hybrid DFT (HSE06) predicts that HfNiBi [F-43m] (-1.5% biaxial strain in the (110) plane) has a calculated band gap of 0.00 eV.
hybrid DFT (HSE06) gives cubic manganese hexafluorozirconate [Fm-3m] a volume of 17.6 Å³ per atom.
vdW-DF2 gives Sr2AsCl [R-3m] (+2% biaxial strain in the (0001) plane) an energy relative to the unstrained cell of 4.544 meV/atom and a mean in-plane stress, positive in tension of 1.165 GPa.
DFT (PBEsol) predicts that lead hexafluorozirconate (PbZrF6) [Fm-3m] (remark: without LO-TO splitting) has a highest zone-center phonon frequency of 606 cm⁻¹.